1. MoZrS₄ (P6̄m2, hexagonal): GFN1-xTB (tight binding) (remark: doubtful: it relaxed to a cell whose proportions differ from the given one's by over 8%) Hill-averaged shear modulus GH 20.28 GPa, Young's modulus (Voigt–Reuss–Hill average) 53.99 GPa, single-crystal elastic constant C11 128.2 GPa, single-crystal elastic constant C12 54.92 GPa, single-crystal elastic constant C13 16.98 GPa
2. PdCo₃ (Imm2, orthorhombic), -3.6% isotropic strain within the (010) plane: DFT-PBEsol (remark: doubtful) E_strained − E_unstrained 50.92 meV per atom
3. ordered Mg₀.₅Hg₀.₅Se₀.₅Te₀.₅ (Pmm2, orthorhombic): DFT-r2SCAN atomic volume 31.2 Å^3/atom
4. GaS (gallium(II) sulfide), two-dimensional (2D) nanosheet, cell parameters taken from GaSe: HSE06@PBE ionisation energy 6.55 eV